ZrNiAl (space group P-62m), (10-10) surface plane, film 11.8 angstroms in thickness
functional: GGA-PBEsol
workfunction: 3.75 eV

ordered In0.25Ga0.75Se, neutral indium vacancy (V_In) in a sheet, cell size N_atoms = 32
functional: r2SCAN+rVV10
calculated maximum gap around the Fermi energy: 1.556 eV
calculated highest occupied to lowest unoccupied eigenvalue gap: 0.021 eV